Q: What does DFT-r2SCAN give for scandium at the coincidence-lattice interface of aluminum (111) with the titanium-terminated (111) face of TiN (one solute atom per 0.90 nm², matched at 13:12 surface cells, rotated by 16.1°, TiN strained by -1.7% and -1.7%) (remark: this method missed its lab check; an idealized interface, with no sites tried inside the TiN; the fracture surfaces are metastable; the conductor would break within itself first)?
A: The solute-induced change in the work of separation per solute atom in the Rice-Wang model, solute on the TiN side after fracture (negative = embrittling) is 1.29 eV and the ΔW_sep/A, solute on the TiN fracture surface is 0.23 J m-2.

Task: estimate the DD-PBE0 on HSE06 geometries result for a Cr_Si center in 4H-SiC (space group No. 186) (4H polytype, charge -2, spin 2, on the quasi-cubic site of Si, about C3v symmetry, nucleus: Si with 4 C at 1.83 to 1.92 Å, 3.09 Å from the atom with the most spin, mean of 3 alike) (remark: the isotropic part lacks core polarization).
Answer: ²⁹Si Fermi contact term -9.46 MHz and ²⁹Si anisotropic HFCC A_aniso (A∥ = A_iso + 2A_aniso) -0.40 MHz

Task: estimate the BEEF-vdW on rescaled rev-vdW-DF2 geometries result for substitutional Ni at the Si site 2.1 Å below the Ru/Si-terminated CsCl-type RuSi(110) surface (remark: the same calculation in rev-vdW-DF2 missed its lab check on pure metals).
Answer: substitution energy E_sub (Ni from FM bulk Ni, Si to bulk Si) 1.33 eV and E_segr from a like site at 4.2 Å depth to this site (negative if exothermic) -0.01 eV

Q: What does rev-vdW-DF2 give for the band of the symmetric N-H stretch of weakly hydrogen-bonded NH2 bonded to Si (the higher in wavenumber of 2 such; 3 modes per cell) at the reacting site before the step N-H* + HfCl4 → N-HfCl3* + HCl on (101) surface of α-cristobalite SiO2 with 4.9 NH2 groups per nm² (1.6 nm² cell) (remark: such values missed their lab check in r2SCAN+rVV10; one of several forms of this termination)?
A: The intensity-weighted mean harmonic frequency is 3341 1/cm.